Simulation summary

According to r²SCAN+rVV10, the reaction Hf-O + CH3OH → Hf-OCH3 + H-O of one molecule with one Hf-O bond in vitreous HfSiO<sub>4</sub> (at one 1.98 Å bond picked for a low transition state, with the attacked Hf bonded to 6 O, and the leaving O to 1 Si and 1 Hf at an angle of 142° to the bond, with the molecule beside it, before it reacts) (remark: a learned potential made the glass; other bonds change too) has a Bader charge of the attacked Hf of 2.68 e, a Bader charge of the leaving O of -1.49 e, a Bader charge of the molecule's O of -1.24 e and a Bader charge of the transferred H of 0.66 e.